DFT results

1. barium manganese germanide (BaMnGe$_2$) [I4/mmm]: PBEsol atomic volume 23.0 A^3/atom